Calculated properties

Hf-Pt compound Hf5Pt3 (P-4m2) by PBEsol -> density of states within about 0.2 eV of the Fermi level 0.704 states/eV per atom, shear modulus (Hill average) 71.75 GPa, Young's modulus (Hill average) 189.2 GPa, elastic constant C11 291.8 GPa, elastic constant C12 103.0 GPa, elastic constant C13 104.2 GPa
TiMoCN (Pmm2) by r2SCAN -> density of states within about 0.2 eV of the Fermi level 0.629 states/eV per atom, mean Fermi velocity 2.525 10⁵ m/s, Drude plasma energy (mean over directions) 3.682 eV, resistivity times mean free path, ρλ (mean over directions) 11.35 10⁻¹⁶ Ω m²